Calculated properties

## InSb2O4Br (space group P4/mmm)
hybrid DFT (HSE06) results
theoretical max. energy gap near E$_{F}$: 1.781 eV
theoretical ε(lowest unoccupied) − ε(highest occupied): 1.781 eV